DFT results

Formula; Case; Functional; Mean bond length ⟨r⟩ of the stretching bonds [angstrom]
α-cristobalite SiO2(101) with 4.9 single silanols per nm²; "band of the O-H stretch of weakly hydrogen-bonded OH bonded to Si (the lower in wavenumber of 2 such; one mode per cell) at the reacting site before the step Hf-O-H* + TiCl4 → Hf-O-TiCl3* + HCl (earlier: HfCl4 binds at O-H and loses Cl as HCl, then H2O replaces the grafted group's Cl with OH, releasing HCl (three times)), 1.6 nm² cell"; rev-vdW-DF2; 0.981